Computed values

With HSE03, we obtain for neutral titanium on the ruthenium site (Ti(Ru)) (site 2 of 2) in Ru3TiO8 (No. 10) (48-atom host supercell) a density of states within about 0.4 eV of the Fermi level of 0.301 states/eV per atom.
With HISS+SOC, we obtain for a neutral vacant carbon site (Va(C)) in V2Nb2CN3 (No. 156) (32-atom host supercell) a density of states within about 0.4 eV of the Fermi level of 0.266 states/eV per atom.